Computed values

MoHfB2 [Amm2, #38], at the lattice parameters of TaMoB2 by HSE03 => density of electronic states g(E) within roughly 0.2 eV on either side of the Fermi level 0.103 states/eV per atom